Simulation summary

As2 Au2 Bi1 Pd2 Sb1 Sr2 (Imma); HSEsol; calculated band gap Eg 0.0 eV
Hf1 Se8 Sn1 Zr2 (P3̄m1), gallium dopant on a tin site, 1/4 substitution; r²SCAN+D3(BJ); substitution energy 0.7 eV
BaTiO3 (Amm2), Ce substituting for Ba, 1 in 6; HSE06 (remark: doubtful: the moment doesn't fit the electron count, so bands are partly filled on this k-mesh); calculated maximum bandgap in the neighbourhood of the Fermi energy 2.424 eV; calculated E_LUMO − E_HOMO 0.000 eV; total magnetization of the cell 0.750 μ_B; largest on-site spin moment 0.962 μ_B; vs observed: undoped BaTiO3 (P4mm): band gap 3.3 eV
La3 N2 S1 (P3̄m1), (112̄0) slab, 5.7-Å-thick slab; HSE06; electron work function 2.1 eV
Ge2 Te3 (P3̄1m), 2D sheet, 2 layers thick; r²SCAN+rVV10; energy of cleavage 0.3 J/m²
Ag1 Cu2 P1 S4 (Pmn2₁), carbon dopant on a phosphorus site, 12.5% C-doped; HSE06 (remark: doubtful: differences from other cells or methods may come from unequal k-meshes, smearings or other settings); calculated maximum bandgap in the neighbourhood of the Fermi energy 2.429 eV
Mo1 P4 Ta2 W1 (P6̄m2), neutral interstitial hydrogen atom, 32-atom host supercell; r2SCAN; density of states within about 0.4 eV of the Fermi energy 0.405 states/eV per atom
Ag7 Al1 (I4/mmm), (1 0 0) slab, 10.1-Å-thick slab; LDA; electron work function 4.4 eV
Ag1 S3 Sb1 (C2/m); HSE06; density of states within about 0.4 eV of the Fermi energy 0.338 states/eV per atom
As1 Ga3 P2 (P6₃mc), neutral phosphorus vacancy defect (site 1 of 2), 36 atoms per supercell, pure elements as reference; PBEsol; formation enthalpy 3.3 eV
Al5 In1 (P2/m); HSE06 (remark: doubtful); density of states within about 0.4 eV of the Fermi energy 0.317 states/eV per atom
K2 Na2 O4 Pb1 (C2/m); r2SCAN; volume 17 Å3/atom
Bi1 Ti6 Zn1 (Pm3̄), neutral antisite zinc on the bismuth sublattice, 32 atoms per supercell, pure elements as reference; rVV10 (remark: doubtful: it includes the strain energy of another functional's geometry); formation enthalpy -0.7 eV
Mo2 Rh1 Ta3 (P4/mmm), (1 1 0) slab, 9.1-Å-thick slab; r2SCAN; mean nearest-neighbour distance 2.669 Å; z_max − z_min of the slab's atomic positions 6.766 Å; minimum atomic pair distance r_min 2.603 Å
Mg1 O8 Sn3 Zn4 (Pm), sulfur dopant on an oxygen site (site 8 of 8), 1/16 substitution; rVV10; substitution energy 2.6 eV
Sc2AsTe (R-3m); PBEsol; formation energy per atom -1.4 eV atom⁻¹
KInH (R-3m), (11-20) surface, 5.1 Å film; HSE06; calculated minimum direct band gap 0.712 eV
Au2 Cu1 (I4/mmm), (0 0 1) slab, 5.5-Å-thick slab; PBEsol; density of states within about 0.2 eV of the Fermi energy 0.290 states/eV per atom
Ge7 Rh5 (I4mm), neutral rhodium vacancy defect (5-fold site), 36-atom host supercell; HSE06 (remark: doubtful: the average over energy may be far from the value at the Fermi level itself, and can even change the other way); density of states within about 0.4 eV of the Fermi energy 0.339 states/eV per atom
Sc3Zn4Si2 (P31m), Ge substituting for Si, 1 in 6; rev-vdW-DF2; density of states within about 0.4 eV of the Fermi energy 0.389 states/eV per atom
S4 Sn3 Te4 Ti1 (C2/m), neutral tellurium vacancy defect (next to 2 Sn, 1 Te and 1 Ti), 36-atom host supercell; r2SCAN; density of states within about 0.4 eV of the Fermi energy 0.296 states/eV per atom
C3 Hf2 V1 (P3̄m1); r2SCAN; a-axis lattice constant 3.174 Å; c-axis lattice parameter 7.727 Å; theoretical density 10.93 g/cm³; mean nearest-neighbour distance 2.222 Å; minimum atomic pair distance r_min 2.165 Å
ScPdAuZn (F-43m), (110) surface, 6.8 Å film; LDA (remark: doubtful: it includes the strain energy of another functional's geometry); specific surface energy 1.7 J/m²
Ge1 Hf1 Ta1 (I4/mmm), zirconium dopant on a hafnium site, 10% Zr-doped; PBEsol; density of states within about 0.4 eV of the Fermi energy 0.468 states/eV per atom